DFT results

Ba3 Bi2 O1 (Pbam) by r²SCAN+rVV10 => average atomic basin volume of barium from Bader analysis 29.7 Å³, average atomic basin volume of bismuth from Bader analysis 50.5 Å³, average atomic basin volume of oxygen from Bader analysis 19.9 Å³
Ca3LaPd8 (R3m) by r2SCAN => average atomic basin volume of calcium from Bader analysis 13.6 Å³, average atomic basin volume of lanthanum from Bader analysis 21.3 Å³, average atomic basin volume of palladium from Bader analysis 20.9 Å³
Y2Rh3PdIn2 (P3m1) by r2SCAN => average atomic basin volume of yttrium from Bader analysis 15.1 Å³, average atomic basin volume of rhodium from Bader analysis 21.8 Å³, average atomic basin volume of palladium from Bader analysis 21.6 Å³, average atomic basin volume of indium from Bader analysis 19.6 Å³
Na2TcCl2F4 (C2/m) by r2SCAN => average atomic basin volume of sodium from Bader analysis 9.2 Å³, average atomic basin volume of technetium from Bader analysis 11.1 Å³, average atomic basin volume of chlorine from Bader analysis 31.7 Å³, average atomic basin volume of fluorine from Bader analysis 16.2 Å³
RhIrZn2 (Cm) by r2SCAN => average atomic basin volume of rhodium from Bader analysis 15.7 Å³, average atomic basin volume of iridium from Bader analysis 17.7 Å³, average atomic basin volume of zinc from Bader analysis 10.7 Å³
Cu1 Nb1 Si1 (I4/mmm) by r2SCAN => average atomic basin volume of niobium from Bader analysis 14.7 Å³, average atomic basin volume of copper from Bader analysis 11.8 Å³, average atomic basin volume of silicon from Bader analysis 15.4 Å³
Ca2AlGe2 (P4/mbm) by r2SCAN => average atomic basin volume of calcium from Bader analysis 14.3 Å³, average atomic basin volume of aluminum from Bader analysis 21.4 Å³, average atomic basin volume of germanium from Bader analysis 30.8 Å³
Ag1 F5 Mn1 (P-1) by r²SCAN+U => average atomic basin volume of silver from Bader analysis 17.1 Å³, average atomic basin volume of manganese from Bader analysis 6.8 Å³, average atomic basin volume of fluorine from Bader analysis 14.5 Å³
Ca3Ge2As4 (P21/c) by r2SCAN => average atomic basin volume of calcium from Bader analysis 14.6 Å³, average atomic basin volume of germanium from Bader analysis 18.4 Å³, average atomic basin volume of arsenic from Bader analysis 35.2 Å³
Ba1 K8 Te6 (I-42m) by r²SCAN+rVV10 => average atomic basin volume of potassium from Bader analysis 23.2 Å³, average atomic basin volume of barium from Bader analysis 34.4 Å³, average atomic basin volume of tellurium from Bader analysis 58.9 Å³
TiPdSb (Pnma) by r2SCAN => average atomic basin volume of titanium from Bader analysis 12.1 Å³, average atomic basin volume of palladium from Bader analysis 19.0 Å³, average atomic basin volume of antimony from Bader analysis 24.0 Å³
Fe2CoPd5 (Pbam) by r2SCAN => average atomic basin volume of iron from Bader analysis 10.7 Å³, average atomic basin volume of cobalt from Bader analysis 11.3 Å³, average atomic basin volume of palladium from Bader analysis 15.7 Å³
C7H6N4S (P-1) by r²SCAN+rVV10 => average atomic basin volume of carbon from Bader analysis 9.1 Å³, average atomic basin volume of hydrogen from Bader analysis 6.6 Å³, average atomic basin volume of nitrogen from Bader analysis 15.8 Å³, average atomic basin volume of sulfur from Bader analysis 21.5 Å³
Ir2 Mo1 Zn1 (P4/mmm) by r2SCAN => average atomic basin volume of molybdenum from Bader analysis 12.1 Å³, average atomic basin volume of iridium from Bader analysis 17.3 Å³, average atomic basin volume of zinc from Bader analysis 10.2 Å³
Ba1 N3 V1 (Cmcm) by r2SCAN => average atomic basin volume of barium from Bader analysis 25.0 Å³, average atomic basin volume of vanadium from Bader analysis 8.6 Å³, average atomic basin volume of nitrogen from Bader analysis 14.8 Å³
MgIn4Ga4 (I4/mmm) by r2SCAN => average atomic basin volume of magnesium from Bader analysis 8.3 Å³, average atomic basin volume of indium from Bader analysis 25.6 Å³, average atomic basin volume of gallium from Bader analysis 21.5 Å³
Ag8 Al4 Y1 (I4/mmm) by r2SCAN => average atomic basin volume of yttrium from Bader analysis 16.4 Å³, average atomic basin volume of silver from Bader analysis 20.8 Å³, average atomic basin volume of aluminum from Bader analysis 11.4 Å³
C5H4N2O7U (P21/c) by r²SCAN+rVV10 => average atomic basin volume of uranium from Bader analysis 14.9 Å³, average atomic basin volume of carbon from Bader analysis 7.3 Å³, average atomic basin volume of oxygen from Bader analysis 16.0 Å³, average atomic basin volume of nitrogen from Bader analysis 12.6 Å³, average atomic basin volume of hydrogen from Bader analysis 2.6 Å³
In4Br3F (Pmn21) by r²SCAN+rVV10 => average atomic basin volume of indium from Bader analysis 27.9 Å³, average atomic basin volume of bromine from Bader analysis 36.0 Å³, average atomic basin volume of fluorine from Bader analysis 14.4 Å³
CaAlB14 (Imma) by r2SCAN => average atomic basin volume of calcium from Bader analysis 11.4 Å³, average atomic basin volume of aluminum from Bader analysis 3.8 Å³, average atomic basin volume of boron from Bader analysis 8.0 Å³
As2 Se1 Zr1 (P4mm) by r²SCAN+rVV10 => average atomic basin volume of zirconium from Bader analysis 14.5 Å³, average atomic basin volume of arsenic from Bader analysis 22.4 Å³, average atomic basin volume of selenium from Bader analysis 31.4 Å³
Sr2Pt4Zn3Sb (P-4m2) by r2SCAN => average atomic basin volume of strontium from Bader analysis 18.1 Å³, average atomic basin volume of platinum from Bader analysis 25.7 Å³, average atomic basin volume of zinc from Bader analysis 14.1 Å³, average atomic basin volume of antimony from Bader analysis 21.8 Å³
TiTaSe4 (C2/m) by r²SCAN+rVV10 => average atomic basin volume of titanium from Bader analysis 9.6 Å³, average atomic basin volume of tantalum from Bader analysis 13.3 Å³, average atomic basin volume of selenium from Bader analysis 27.5 Å³
K2 O6 Pt2 Zn1 (C2/m) by r2SCAN => average atomic basin volume of potassium from Bader analysis 18.1 Å³, average atomic basin volume of zinc from Bader analysis 9.2 Å³, average atomic basin volume of platinum from Bader analysis 13.3 Å³, average atomic basin volume of oxygen from Bader analysis 12.9 Å³